| Crystal | Space group | Method | Result |
|---|---|---|---|
| Hf2CuAl | P4/mmm | r²SCAN | Hf 5d orbital occupancy per atom 3.2; centre of gravity of the occupied Hf 5d states with respect to the Fermi energy -2.15 eV; Cu 3d orbital occupancy per atom 9.6; centre of gravity of the occupied Cu 3d states with respect to the Fermi energy -3.55 eV; Al 3p orbital occupancy per atom 2.3; centre of gravity of the occupied Al 3p states with respect to the Fermi energy -3.09 eV |
| Ti3AlN | C2/m | r²SCAN | Ti 3d orbital occupancy per atom 2.8; centre of gravity of the occupied Ti 3d states with respect to the Fermi energy -1.87 eV; Al 3p orbital occupancy per atom 2.5; centre of gravity of the occupied Al 3p states with respect to the Fermi energy -2.64 eV; N 2p orbital occupancy per atom 4.1; centre of gravity of the occupied N 2p states with respect to the Fermi energy -5.39 eV |
| La2PdAl2 | C2/m | r²SCAN | La 5d orbital occupancy per atom 2.3; centre of gravity of the occupied La 5d states with respect to the Fermi energy -1.68 eV; La 4f orbital occupancy per atom 0.1; centre of gravity of the occupied La 4f states with respect to the Fermi energy -1.26 eV; Pd 4d orbital occupancy per atom 9.3; centre of gravity of the occupied Pd 4d states with respect to the Fermi energy -3.41 eV |
| Zr4TiGa3 | Pmm2 | r²SCAN | Zr 4d orbital occupancy per atom 3.0; centre of gravity of the occupied Zr 4d states with respect to the Fermi energy -1.27 eV; Ti 3d orbital occupancy per atom 2.8; centre of gravity of the occupied Ti 3d states with respect to the Fermi energy -1.06 eV; Ga 4s orbital occupancy per atom 1.1; centre of gravity of the occupied Ga 4s states with respect to the Fermi energy -6.54 eV |
| Sr3SnCl8 | I4/mmm | r²SCAN+rVV10 | Sn 5s orbital occupancy per atom 2.0; occupied Sn 5s band center relative to the valence band maximum -4.33 eV; Sn 5p orbital occupancy per atom 1.2; Cl 3p orbital occupancy per atom 5.7; occupied Cl 3p band center relative to the valence band maximum -2.11 eV |
| AlH5C6OCl2 | P-1 | r²SCAN+rVV10 | Al 3p orbital occupancy per atom 0.8; occupied Al 3p band center relative to the valence band maximum -4.50 eV; H 1s orbital occupancy per atom 0.7; occupied H 1s band center relative to the valence band maximum -5.62 eV; C 2p orbital occupancy per atom 2.8; occupied C 2p band center relative to the valence band maximum -4.49 eV |
| TaPdSe5 | Cmcm | r²SCAN+rVV10 | Pd 4d orbital occupancy per atom 8.8; centre of gravity of the occupied Pd 4d states with respect to the Fermi energy -3.71 eV; Ta 5d orbital occupancy per atom 3.8; Se 4p orbital occupancy per atom 4.3; centre of gravity of the occupied Se 4p states with respect to the Fermi energy -3.13 eV |
| Tl2AsHSe4 | P1 | r²SCAN+rVV10 | Tl 6s orbital occupancy per atom 1.9; occupied Tl 6s band center relative to the valence band maximum -4.48 eV; Tl 6p orbital occupancy per atom 1.0; As 4s orbital occupancy per atom 1.5; occupied As 4s band center relative to the valence band maximum -12.20 eV; As 4p orbital occupancy per atom 2.9 |
| Zr4C2PS | P-6m2 | r²SCAN | Zr 4d orbital occupancy per atom 2.9; centre of gravity of the occupied Zr 4d states with respect to the Fermi energy -3.18 eV; C 2p orbital occupancy per atom 3.3; centre of gravity of the occupied C 2p states with respect to the Fermi energy -3.08 eV; P 3p orbital occupancy per atom 3.8; centre of gravity of the occupied P 3p states with respect to the Fermi energy -2.83 eV |
| AgCrSnCl6 | P312 | r²SCAN+U+rVV10 | Ag 4d orbital occupancy per atom 9.9; occupied Ag 4d band center relative to the valence band maximum -1.82 eV; Cr 3d orbital occupancy per atom 4.4; occupied Cr 3d band center relative to the valence band maximum -3.26 eV; Sn 5s orbital occupancy per atom 1.9; occupied Sn 5s band center relative to the valence band maximum -5.10 eV |
| YBi2SbO8 | Cmmm | r²SCAN | Sb 5s orbital occupancy per atom 0.7; centre of gravity of the occupied Sb 5s states with respect to the Fermi energy -8.97 eV; Sb 5p orbital occupancy per atom 1.1; centre of gravity of the occupied Sb 5p states with respect to the Fermi energy -5.65 eV; O 2p orbital occupancy per atom 5.0; centre of gravity of the occupied O 2p states with respect to the Fermi energy -3.47 eV |
| Ag4Al7 | C2/m | r²SCAN | Ag 4d orbital occupancy per atom 9.8; centre of gravity of the occupied Ag 4d states with respect to the Fermi energy -5.71 eV; Al 3p orbital occupancy per atom 2.2; centre of gravity of the occupied Al 3p states with respect to the Fermi energy -4.34 eV |
| (NH4)3Ta2(NH)3Cl7 | Cmcm | r²SCAN+rVV10 | Ta 5d orbital occupancy per atom 2.6; occupied Ta 5d band center relative to the valence band maximum -3.44 eV; N 2p orbital occupancy per atom 4.2; occupied N 2p band center relative to the valence band maximum -5.67 eV; H 1s orbital occupancy per atom 0.4; occupied H 1s band center relative to the valence band maximum -7.76 eV |
| Ag3Al | I4/mmm | r²SCAN | Ag 4d orbital occupancy per atom 9.8; centre of gravity of the occupied Ag 4d states with respect to the Fermi energy -5.28 eV; Al 3p orbital occupancy per atom 2.6; centre of gravity of the occupied Al 3p states with respect to the Fermi energy -3.46 eV |
| Fr2EuCl4 | I4/mmm | r²SCAN+rVV10 | Eu 5d orbital occupancy per atom 1.0; occupied Eu 5d band center relative to the valence band maximum -5.78 eV; Eu 4f orbital occupancy per atom 7.0; occupied Eu 4f band center relative to the valence band maximum -0.11 eV; Cl 3p orbital occupancy per atom 5.6; occupied Cl 3p band center relative to the valence band maximum -5.24 eV |
| Cu6GaO8 | Fm-3m | r²SCAN | Cu 3d orbital occupancy per atom 9.2; centre of gravity of the occupied Cu 3d states with respect to the Fermi energy -3.30 eV; Ga 4s orbital occupancy per atom 0.6; centre of gravity of the occupied Ga 4s states with respect to the Fermi energy -6.54 eV; Ga 4p orbital occupancy per atom 0.7; centre of gravity of the occupied Ga 4p states with respect to the Fermi energy -4.98 eV |